Simulation summary

RPBE//rev-vdW-DF2 run on SiClN(C(CH3)(NCH(CH3)2))(CH(CH3)2) adsorbed on the Si termination of NiSi2(111) (remark: the same calculation in rev-vdW-DF2 missed its lab check) finished: formation energy (against CH4(g), NH3(g), SiH4(g), HCl(g) and H2(g)) = 8.18 eV
rev-vdW-DF2 run on CH2OH adsorbed on Si-terminated CoSi2(111) (remark: this method missed its lab check) finished: formation energy (against CH4(g), H2O(g) and H2(g)) = 1.14 eV
r2SCAN meta-GGA run on O-vacancy defect near the interface of an amorphous Al2O3 film on amorphous InGa3Zn2O8, d = 1.2 Å from interface 1 into a-Al2O3, first shell 2 Al / 1 Ga, E_F = E_V (a-InGa3Zn2O8), μ ref. O2 molecule (remark: one site in one model; a nearby site is lower; a lower state of another sort isn't counted; includes a wider rearrangement of the stack; not converged with the cell's size; a lower structure may be missing; not checked against measurements) finished: formation energy (charge +2) = 1.06 eV
r2SCAN meta-GGA run on interstitial F in amorphous InGaZnO4 (cooled at 3 K/ps), at a site where it rests at charge -1 as a fluoride ion, with F bonded to Ga at 2.08 Å, Zn at 2.15 Å, Zn at 2.17 Å, Fermi level at the conduction band minimum, against ½F2 (remark: a learned potential made the glass; not checked against measurements; one site in one model) finished: formation energy (charge -1) = -3.23 eV
RPBE//rev-vdW-DF2 run on BC adsorbed on the Al/Sc termination of Al3Sc(111) (remark: the same calculation in rev-vdW-DF2 missed its lab check) finished: formation energy (against BH3(g), CH4(g) and H2(g)) = 1.35 eV
RPBE//rev-vdW-DF2 run on SiHCl2 adsorbed on the mixed cobalt/silicon-terminated (100) face of CoSi already covered with 8.5 chlorine atoms per square nanometer, slab cell with a surface area of 1.17 nm² (remark: the same calculation in rev-vdW-DF2 missed its lab check on clean surfaces; the surface itself rearranges; the layer rearranges into a higher form than its reference, and a lower one may exist) finished: formation energy (against HCl(g), SiH4(g) and H2(g)) = 0.89 eV, change in adsorption energy from the clean surface (positive if weaker) = 2.90 eV
optB88-vdW//rev-vdW-DF2 run on adsorbed CHOH on β-phase Mo2N(001) with a mixed Mo–N termination (remark: the same calculation in rev-vdW-DF2 missed its lab check; the program warned about an electronic state; some starts fell apart, so it may be short-lived) finished: formation energy (against CH4(g), H2O(g) and H2(g)) = 1.01 eV
r²SCAN+rVV10//rev-vdW-DF2 run on Me-amd adsorbed on Al/Ni-terminated NiAl(110) precovered with 4.9 CN per nm², 1.64 nm² cell, Me-amd: N,N'-dimethylacetamidinate (remark: the same calculation in rev-vdW-DF2 missed its lab check on clean surfaces) finished: formation energy (against CH4(g), NH3(g) and H2(g)) = 3.35 eV
HSE06 hybrid DFT run on oxygen interstitial defect in amorphous In-Ga-Zn oxide of metal composition In:Ga:Zn = 1:3:2, site that forms a peroxide in charge state 0, with one O bonded to Ga at 1.87 Å and Zn at 2.06 and 2.44 Å and the other to Zn at 1.94 and 1.99 Å, E_F at the CBM, referenced to ½O2 (remark: a learned potential made the glass; not checked against measurements, and a related check on crystals missed; one site in one model) finished: formation energy (charge 0) = 1.08 eV, formation energy (charge -2) = -1.08 eV
rev-vdW-DF2 run on SiH2F(ads) on Ru(0001) (remark: this method missed its lab check; some starts fell apart, so it may be short-lived) finished: formation energy (against HF(g), SiH4(g) and H2(g)) = -3.60 eV
r2SCAN meta-GGA run on N_O in amorphous In-Ga-Zn-O (In:Ga:Zn = 3:2:1), averaged across sites, E_F at the CBM, relative to half the N2 and half the O2 energies (remark: a learned potential made the glass; not checked against measurements, and a related check on crystals missed; a single hole may be bound too weakly) finished: formation energy (charge 0) = 4.60 eV
r²SCAN+rVV10//rev-vdW-DF2 run on Mo(cyclo[CCHCHCHCHCH]) adsorbed on Si-terminated hexagonal MoSi2(10-11) (remark: the same calculation in rev-vdW-DF2 missed its lab check) finished: formation energy (against Mo(s), CH4(g) and H2(g)) = 6.37 eV
rev-vdW-DF2 run on CH2N on Ni-terminated δ-Ni2Si(100), axes b < a < c (remark: this method missed its lab check) finished: formation energy (against CH4(g), NH3(g) and H2(g)) = 1.39 eV
r2SCAN meta-GGA run on vacant O site near the interface of SiO2 on 4H-SiC (0001) and (000-1), 0.7 Å into the amorphous SiO2 from interface 2, the C face, (000-1), of 4H-SiC against SiO2, at a site bonded to 1 C + 1 Si, Fermi level at the VBM of 4H-SiC, against O2 molecules (remark: one site in one model; not checked against measurements) finished: formation energy (charge +1) = 4.23 eV, formation energy (charge 0) = 3.30 eV, formation energy (charge -1) = 6.68 eV
r2SCAN meta-GGA run on near-interface Si vacancy in HfO2/Si(001), 0.3 Å into the Si from interface 1, the upper (001) face of Si against HfO2, at a site bonded to 2 O + 2 Si, Fermi level at the VBM of Si, against Si (remark: one site in one model; not converged with the cell's size; not checked against measurements) finished: formation energy (charge -3) = 5.62 eV
HSE06 hybrid DFT run on self-trapped holes (a peroxide at charge +2) in amorphous In-Zn oxide (In:Zn = 1:1), on atoms within a few Å of an O site at the top of the valence band, originally bonded to Zn at 1.97 Å, Zn at 2.05 Å, In at 2.15 Å, In at 2.19 Å, Fermi level at the conduction band minimum, against the perfect film (remark: a learned potential made the glass; not checked against measurements, and a related check on crystals missed; one site in one model; includes a lasting rearrangement of the glass) finished: formation energy (charge +2) = 2.01 eV
r²SCAN+rVV10//rev-vdW-DF2 run on H/C54-TiSi2(111) (Si-terminated, 15.4 preadsorbed Si/nm²), slab cell with a surface area of 1.82 nm² (remark: the same calculation in rev-vdW-DF2 missed its lab check on clean surfaces; the surface itself rearranges; the layer rearranges into a lower form than its reference; the layer is metastable) finished: formation energy (against H2(g)) = -0.52 eV
r2SCAN meta-GGA run on an O vacancy near the interface of SiO2 on Si0.75Ge0.25(110) strained to Si, 5.5 Å into the amorphous SiO2 from interface 2, at a site bonded to 2 Si, Fermi level at the VBM of Si0.75Ge0.25, against O2 molecules (remark: one site in one model; not converged with the cell's size; not checked against measurements) finished: formation energy (charge +2) = 9.02 eV
r²SCAN+rVV10//rev-vdW-DF2 run on MoO(OH)Cl2(ads) on Mo(110) (remark: the same calculation in rev-vdW-DF2 missed its lab check) finished: formation energy (against Mo(s), HCl(g), H2O(g) and H2(g)) = -5.63 eV
HISS run on N_O in amorphous In-Ga-Zn-O (In:Ga:Zn = 2:3:1), O position, pre-defect bond distances (Å): 1.86 (Ga), 2.05 (Zn), 2.10 (In), 2.30 (In), E_C − E_F = 0, ref. ½N2 and ½O2 (remark: a learned potential made the glass; not checked against measurements, and a related check on crystals missed; a single hole may be bound too weakly; one site in one model) finished: formation energy (charge 0) = 5.31 eV
r2SCAN meta-GGA run on interstitial O in amorphous Ga2O3, at a site where it rests at charge 0 as a peroxide ion, with O bonded to Ga at 1.86 Å, Ga at 2.16 Å, and O bonded to Ga at 1.90 Å, Ga at 2.16 Å, Fermi level at the conduction band minimum, against ½O2 (remark: a learned potential made the glass; not checked against measurements, and a related check on crystals missed; a single hole may be bound too weakly; one site in one model) finished: formation energy (charge -1) = 0.11 eV
RPBE//rev-vdW-DF2 run on atomic Rh adsorbed on Rh(211) (remark: the same calculation in rev-vdW-DF2 missed its lab check) finished: formation energy (against Rh(s)) = 0.34 eV
DD-PBE0 run on interstitial O in amorphous In-Ga oxide (In:Ga = 2:1), at a site where it rests at charge 0 as a peroxide ion, with O bonded to In at 2.10 Å, In at 2.12 Å, and O bonded to In at 2.27 Å, In at 2.33 Å, Fermi level at the conduction band minimum, against ½O2 (remark: a learned potential made the glass; not checked against measurements, and a related check on crystals missed; one site in one model) finished: formation energy (charge 0) = 1.21 eV, formation energy (charge -2) = -0.98 eV
rev-vdW-DF2 run on Ti(NH)I3 adsorbed on N/Ti-terminated TiN(100) (remark: this method missed its lab check) finished: formation energy (against Ti(s), HI(g), NH3(g) and H2(g)) = -7.33 eV